Calculated properties

Calculations on the reaction O-H* + (O)2InMe* → (O)3In* + CH4 (later ligand exchange; following O-H* + InMe3 → O-InMe2* + CH4 and then O-H* + O-InMe2* → (O)2InMe* + CH4; the grafted In is bonded to two O of the surface) on amorphous SiO2 with 4.1 OH per nm² (1.45 nm² cell) with r2SCAN+rVV10 (remark: one patch of a glass that a learned potential made) yield a transition-state interatomic distance of the H–C bond made in the reaction of 1.39 Å, a transition-state interatomic distance of the In–O bond made in the reaction of 2.19 Å, a transition-state interatomic distance of the O–H bond broken in the reaction of 1.29 Å, a transition-state interatomic distance of the In–C bond broken in the reaction of 2.31 Å and a minimum possible magnitude of the imaginary frequency at the saddle point of 1412 cm^-1. With r2SCAN+rVV10, we obtain for the reaction O-H* + Hf(MeCp)2Me2 → O-Hf(MeCp)2Me* + CH4 (Hf(MeCp)2Me2 = dimethylbis(methylcyclopentadienyl)hafnium) on a-TiO<sub>2</sub> (4.1 OH/nm²) (1.46 nm² surface unit cell) (remark: one patch of a glass that a learned potential made) a d<sub>TS</sub>(H–C) of the bond formed in the reaction of 1.35 Å, a d<sub>TS</sub>(Hf–O) of the bond formed in the reaction of 3.21 Å, an O–H separation at the saddle point for the bond that breaks of 1.26 Å, a Hf–C separation at the saddle point for the bond that breaks of 2.38 Å, a lower bound on the saddle-point imaginary frequency of 1018 cm^-1 and a zero-point energy correction to the transition-state energy relative to the separated reactants of -0.01 eV. Calculations on the reaction O-H* + Ru(PhEt)(Et-chd) → O-Ru(PhEt)(Et-chd·H)* (Ru(PhEt)(Et-chd) = (1-ethyl-1,4-cyclohexadiene)(ethylbenzene)ruthenium) on Cu2O(100) with 5.6 bridging OH per nm² (a model of copper's native oxide) (1.43 nm² cell) with r2SCAN+rVV10 yield a d<sub>TS</sub>(H–C) of the bond formed in the reaction of 1.15 Å, a d<sub>TS</sub>(Ru–O) of the bond formed in the reaction of 2.99 Å, an O–H separation at the saddle point for the bond that breaks of 1.79 Å, a lower bound on the saddle-point imaginary frequency of 248 cm^-1 and a zero-point energy correction to the transition-state energy relative to the separated reactants of -0.01 eV. Calculations on the reaction N-H* + AlMe3 → N-AlMe2* + CH4 (first ligand exchange) on NH<sub>2</sub>/NH-terminated β-Si<sub>3</sub>N<sub>4</sub>(0001) (6.0 NH<sub>2</sub> nm⁻², 6.0 NH nm⁻²) (surface cell area 1.50 nm²) with r2SCAN+rVV10 yield a transition-state interatomic distance of the H–C bond made in the reaction of 1.44 Å, a transition-state interatomic distance of the Al–N bond made in the reaction of 1.91 Å, a transition-state interatomic distance of the N–H bond broken in the reaction of 1.35 Å, a transition-state interatomic distance of the Al–C bond broken in the reaction of 2.18 Å and a minimum possible magnitude of the imaginary frequency at the saddle point of 1374 cm^-1. Calculations on the reaction O-H* + O-Mg(C5H5)* → (O)2Mg* + CpH (later ligand exchange; following O-H* + MgCp2 → O-Mg(C5H5)* + CpH; the grafted Mg is bonded to one O and two OH of the surface) on (0001)-oriented α-Al<sub>2</sub>O<sub>3</sub> with a hydroxylated surface, 15.3 bridge-bonded OH per nm² (surface cell area 1.37 nm²) with r2SCAN+rVV10 yield a transition-state interatomic distance of the H–C bond made in the reaction of 1.23 Å, a transition-state interatomic distance of the O–H bond broken in the reaction of 1.52 Å, a TS bond length r(Mg–C), shortest of 5 bonds broken in the reaction of 2.46 Å, a length of the longest of 5 scissile Mg–C bonds in the TS geometry of 3.22 Å and a minimum possible magnitude of the imaginary frequency at the saddle point of 306 cm^-1.